Calculated properties

With transition-state theory on rev-vdW-DF2//r2SCAN+rVV10, we obtain for ethanol adsorbed on methylated a-SiO2 (SiOCH model) with 2.8 Si-CH3 and 1.4 OH per nm² (lateral cell area: 1.45 nm²) (remark: not checked against measurements; one patch of a glass that a learned potential made; the slab may have a lower form) a k_B T² d ln k_des/dT for molecular desorption at 250 °C of 0.61 eV, a base-10 logarithm of the rate constant for desorption of the intact molecule in s⁻¹ at 150 °C of 9.2, a base-10 logarithm of the rate constant for desorption of the intact molecule in s⁻¹ at 250 °C of 10.6, a base-10 logarithm of the rate constant for desorption of the intact molecule in s⁻¹ at 350 °C of 11.5 and a base-10 logarithm of the rate constant for desorption of the intact molecule in s⁻¹ at 450 °C of 12.2. Calculations on surface-bound AlCl2 on aluminum-terminated Al3Ti(110) with r2SCAN+rVV10//rev-vdW-DF2 (remark: the same calculation in rev-vdW-DF2 missed its lab check) yield a formation energy referenced to solid Al and gas-phase HCl and H2 of -3.56 eV.